Computed values

r²SCAN predicts that Ga2Au3Ba in No. 63 has an average QTAIM charge of Ba of 1.36 e, an average QTAIM charge of Au of -0.81 e and an average QTAIM charge of Ga of 0.53 e.
r²SCAN gives Ag6SrO4 in No. 52 an average QTAIM charge of Ag of 0.46 e, an average QTAIM charge of Sr of 1.62 e and an average QTAIM charge of O of -1.10 e.
r2SCAN+rVV10 gives C5H8N2O3 in P21 an average QTAIM charge of C of 0.87 e, an average QTAIM charge of H of 0.26 e, an average QTAIM charge of O of -1.24 e and an average QTAIM charge of N of -1.33 e.
r2SCAN+rVV10 predicts that BaPdBiSb in Cmcm has an average QTAIM charge of Ba of 1.29 e, an average QTAIM charge of Pd of -0.65 e, an average QTAIM charge of Bi of -0.04 e and an average QTAIM charge of Sb of -0.61 e.